DFT results

[DFT (r2SCAN)] CdHg2Te3 [Pmm2], neutral point defect V_Hg (site 3 of 3), 24 atoms per supercell: calculated largest spacing between adjacent energy levels near the Fermi level = 0.334 eV, calculated occupied-unoccupied gap = 0.000 eV
[hybrid DFT (HSE06)] In3AlSb4 [Cm]: calculated largest spacing between adjacent energy levels near the Fermi level = 0.738 eV, calculated occupied-unoccupied gap = 0.738 eV
[hybrid DFT (HSE06)] MgAu2O4 [C2/c], neutral point defect V_Au, 28 atoms per supercell: calculated largest spacing between adjacent energy levels near the Fermi level = 0.766 eV, calculated occupied-unoccupied gap = 0.766 eV, M_tot per cell = 3 Bohr magnetons, highest spin moment of any atom = 0.804 Bohr magnetons
[TM] SrPbTi2O6 [C2/m]: calculated largest spacing between adjacent energy levels near the Fermi level = 2.744 eV, calculated occupied-unoccupied gap = 2.744 eV [experimental value: Pb0.5Sr0.5TiO3 (alloy): optical gap = 3.55 eV (film)]
[hybrid DFT (HSE06)] KTaO3 [Pm-3m]: calculated largest spacing between adjacent energy levels near the Fermi level = 3.493 eV, calculated occupied-unoccupied gap = 3.493 eV [experimental value: band gap = 3.6 eV (n-type)]
[Hartree-Fock] WAlO4 [C2/m], As substituting for Al, 1 in 8 (remark: doubtful: the cells may differ in a second way, such as a distortion that only some of them made, so their differences needn't come from the stated change): calculated largest spacing between adjacent energy levels near the Fermi level = 7.969 eV, calculated occupied-unoccupied gap = 7.969 eV
[PBEsol+U] 3R-LaCuO2: calculated largest spacing between adjacent energy levels near the Fermi level = 3.037 eV, calculated occupied-unoccupied gap = 3.037 eV
[DD-r2SCANH] K2LiAs [Cmcm]: calculated largest spacing between adjacent energy levels near the Fermi level = 1.931 eV, calculated occupied-unoccupied gap = 1.931 eV